{"formula": "GaSe2", "sg": "P-1", "case": "electrons", "xc": "HSE06+SOC", "Seebeck coefficient at 300 K (doping 1e+18 per cm³) [μV/K]": -377, "Seebeck coefficient at 300 K (doping 1e+19 per cm³) [μV/K]": -192, "Seebeck coefficient at 300 K (doping 1e+20 per cm³) [μV/K]": -74, "Seebeck coefficient at 300 K (doping 1e+21 per cm³) [μV/K]": -22}
{"formula": "Hf1 N2 Ti1", "sg": "P4/mmm", "xc": "DFT (r2SCAN)", "phonon energy below which half of the resistivity at 77 K lies [meV]": 16}
{"formula": "Au1 Sm1 Sn1", "sg": "P63mc", "case": "CB electrons", "xc": "r2SCAN+SOC", "remark": "The undoped crystal's own electrons and holes change the coefficient by 10 μV/K or more up to 10²¹ per cm³ at 300 K, up to 10²¹ at 600 K and up to 10²¹ at 900 K, and the second set's often at heavier doping and lower temperature too. Those values hang on the overlap, and on giving electrons and holes the same relaxation time. r2SCAN can close a real gap. In the DFT code and without spin-orbit coupling, HSE06 gives these bands no gap", "Seebeck coefficient at 900 K (doping 1e+18 per cm³) [μV/K]": -17, "Seebeck coefficient at 900 K (doping 1e+19 per cm³) [μV/K]": -18, "Seebeck coefficient at 900 K (doping 1e+20 per cm³) [μV/K]": -25, "Seebeck coefficient at 900 K (doping 1e+21 per cm³) [μV/K]": -60}
{"formula": "TlPt2S3", "sg": "P-3m1", "xc": "DFT (r2SCAN)", "mean on site force constant (Tl) [N/m]": 28, "mean on site force constant (Pt) [N/m]": 255, "mean on site force constant (S) [N/m]": 174}
{"formula": "Ba3 O9 Sc4", "sg": "R-3", "case": "holes", "xc": "HSE06+SOC", "Seebeck coefficient at 600 K (doping 1e+18 per cm³) [μV/K]": 728, "Seebeck coefficient at 600 K (doping 1e+19 per cm³) [μV/K]": 530, "Seebeck coefficient at 600 K (doping 1e+20 per cm³) [μV/K]": 339, "Seebeck coefficient at 600 K (doping 1e+21 per cm³) [μV/K]": 179}
{"formula": "Ba1 O9 Ti4", "sg": "Pmmn", "case": "Ti 2p3/2", "xc": "hybrid DFT (HSE06)", "binding energy from the valence band top [eV]": 455.02}
{"formula": "S1 Sc1 Se1", "sg": "P-1", "xc": "DFT (r2SCAN)", "mean phonon frequency (Sc) [cm-1]": 192, "mean phonon frequency (Se) [cm-1]": 132, "mean phonon frequency (S) [cm-1]": 242}
{"formula": "Ag1 Cl1 O4 Pb4", "sg": "P4/n", "case": "T = 300 K", "xc": "r2SCAN+rVV10", "median free path (heat carriers) [nm]": 29, "median speed (heat carriers) [km/s]": 1.2, "median lifetime (heat carriers) [ps]": 20}